Computed values

According to rMS-RPBEl, K$_{2}$SnH$_{6}$ [No. 164] has a direction-averaged hole mass m$_{h}$ (harmonic mean) of 1.009 m0.

At the r2SCAN level, FrRb3I4 [Cmmm] shows a direction-averaged hole mass m$_{h}$ (harmonic mean) of 1.233 m0.

According to r2SCAN, Cs$_{2}$KIrH$_{6}$ [No. 225] (remark: doubtful) has a direction-averaged hole mass m$_{h}$ (harmonic mean) of 8.027 m0.

At the vdW-DF3-opt2 level, HgZn$_{4}$SeTe$_{4}$ [No. 8] (remark: doubtful: the gap is so narrow that the bands may be inverted) shows a direction-averaged hole mass m$_{h}$ (harmonic mean) of 0.387 m0.

According to LDA, LiAlS$_{2}$ [No. 122] has a direction-averaged hole mass m$_{h}$ (harmonic mean) of 0.671 m0.

At the PBEsol level, Ag2Zn2In2Se3S3 [P1] (remark: doubtful: the gap is so narrow that the bands may be inverted) shows a direction-averaged hole mass m$_{h}$ (harmonic mean) of 0.949 m0.

According to rVV10, SbP$_{3}$O$_{4}$F$_{4}$ [No. 1] has a direction-averaged hole mass m$_{h}$ (harmonic mean) of 1.971 m0, a G$_{VRH}$ of 7.54 GPa, a Young's modulus (Voigt–Reuss–Hill average) of 19.67 GPa and a Poisson's ratio (Hill) of 0.305.

At the PBEsol level, K2NaTaO8 [I-42m] shows a direction-averaged hole mass m$_{h}$ (harmonic mean) of 3.244 m0, an elastic modulus C$_{11}$ of 89.60 GPa, an elastic modulus C$_{12}$ of 17.19 GPa, an elastic modulus C$_{13}$ of 20.89 GPa and an elastic modulus C$_{33}$ of 35.70 GPa.

According to PBEsol, ScCuSnS$_{3}$ [No. 11] has a direction-averaged hole mass m$_{h}$ (harmonic mean) of 0.520 m0, a G$_{VRH}$ of 23.00 GPa, a Young's modulus (Voigt–Reuss–Hill average) of 59.83 GPa, a Poisson's ratio (Hill) of 0.301 and a polycrystalline longitudinal sound velocity of 4.121 km s⁻¹.

According to r2SCAN, SrIn$_{2}$I$_{4}$ [No. 12] has a direction-averaged hole mass m$_{h}$ (harmonic mean) of 1.042 m0.

At the LDA level, Cs$_{2}$Rb$_{2}$KNa$_{3}$S$_{4}$ [No. 42] shows a direction-averaged hole mass m$_{h}$ (harmonic mean) of 1.671 m0 and a CsRbNa$_{2}$S$_{2}$–CsRbK$_{2}$S$_{2}$ mixing energy (P4mm endmembers as reference) of 12.72 meV/atom.

According to rMS-RPBEl, Cs3RbN6I2 [P4] (remark: doubtful) has a direction-averaged hole mass m$_{h}$ (harmonic mean) of 5.625 m0.

According to rev-vdW-DF2, ScAlPAs [Cc] has a direction-averaged hole mass m$_{h}$ (harmonic mean) of 1.516 m0.

At the optB88-vdW level, Sr6Sb2AsBr3 [C2/m] shows a direction-averaged hole mass m$_{h}$ (harmonic mean) of 0.492 m0 and a Sr$_{2}$SbBr–Sr$_{2}$AsBr mixing energy (R-3m endmembers as reference) of 3.860 meV/atom.

According to r2SCAN, SrLi$_{2}$GeS$_{2}$Se$_{2}$ [No. 5] has a direction-averaged hole mass m$_{h}$ (harmonic mean) of 0.760 m0.

At the r2SCAN level, YCdInO$_{4}$ [No. 160] shows a direction-averaged hole mass m$_{h}$ (harmonic mean) of 1.903 m0.

At the PBEsol level, Mg$_{2}$LaNbO$_{6}$ [No. 87] (remark: doubtful) shows a direction-averaged hole mass m$_{h}$ (harmonic mean) of 1.323 m0.

According to PBEsol, Cd$_{3}$Mg$_{2}$SeTe$_{4}$ [No. 160] has a direction-averaged hole mass m$_{h}$ (harmonic mean) of 0.235 m0, a G$_{VRH}$ of 13.04 GPa, a Young's modulus (Voigt–Reuss–Hill average) of 35.34 GPa, an elastic modulus C$_{11}$ of 62.08 GPa and an elastic modulus C$_{12}$ of 31.66 GPa.

According to r2SCAN, Pb$_{6}$HgSe$_{3}$Te$_{4}$ [No. 160] has a direction-averaged hole mass m$_{h}$ (harmonic mean) of 0.221 m0.

At the HLE17 level, BaBeGeO$_{4}$ [No. 8] (remark: doubtful) shows a direction-averaged hole mass m$_{h}$ (harmonic mean) of 2.421 m0.

According to PBEsol, CaS$_{2}$ [No. 140] has a direction-averaged hole mass m$_{h}$ (harmonic mean) of 0.430 m0, a G$_{VRH}$ of 38.44 GPa, a Young's modulus (Voigt–Reuss–Hill average) of 95.46 GPa, an elastic modulus C$_{11}$ of 106.3 GPa and an elastic modulus C$_{12}$ of 67.96 GPa.

According to TM, Sr2SiGeN4 [I-4] has a direction-averaged hole mass m$_{h}$ (harmonic mean) of 1.557 m0 and a SrGeN$_{2}$–SrSiN$_{2}$ mixing energy (I-42d endmembers as reference) of 4.551 meV/atom.

At the r2SCAN level, ZnCd2HgSe4 [Cm] shows a direction-averaged hole mass m$_{h}$ (harmonic mean) of 0.222 m0, a highest Gamma-point phonon wavenumber of the calculated cell of 194.2 1/cm and a CdHgSe$_{2}$–ZnCdSe$_{2}$ mixing energy (Cm endmembers as reference) of 6.544 meV/atom.

At the PBEsol level, MgGe$_{2}$S$_{2}$Se [No. 139] shows a direction-averaged hole mass m$_{h}$ (harmonic mean) of 0.086 m0 and a median photon energy of the optical transitions of 2.180 eV.

At the PBEsol level, Ag$_{6}$As$_{2}$O$_{6}$SeS [No. 146] shows a direction-averaged hole mass m$_{h}$ (harmonic mean) of 0.746 m0.

According to LDA, Ir$_{2}$P$_{2}$TeS [No. 4] has a direction-averaged hole mass m$_{h}$ (harmonic mean) of 0.463 m0 and an IrPTe–IrPS mixing energy (P213 endmembers as reference) of 92.08 meV/atom.

According to LDA, Mg3HgO4 [C2/m] has a direction-averaged hole mass m$_{h}$ (harmonic mean) of 1.227 m0.

At the r²SCAN-L level, Zn3S2Te [P3m1] shows a direction-averaged hole mass m$_{h}$ (harmonic mean) of 0.301 m0.

According to r2SCAN, Hg$_{2}$Zn$_{3}$S$_{4}$Se [No. 160] has a direction-averaged hole mass m$_{h}$ (harmonic mean) of 0.335 m0.

At the SOGGA11 level, CrP$_{2}$ [No. 194] (remark: doubtful: the gap is so narrow that the bands may be inverted) shows a direction-averaged hole mass m$_{h}$ (harmonic mean) of 0.729 m0.

At the HSE12 level, WSi$_{3}$O$_{8}$ [No. 71] (remark: doubtful) shows a direction-averaged hole mass m$_{h}$ (harmonic mean) of 2.152 m0.

At the vdW-DF2 level, K$_{2}$MgGeSe$_{2}$S$_{2}$ [No. 5] (remark: doubtful) shows a direction-averaged hole mass m$_{h}$ (harmonic mean) of 1.493 m0.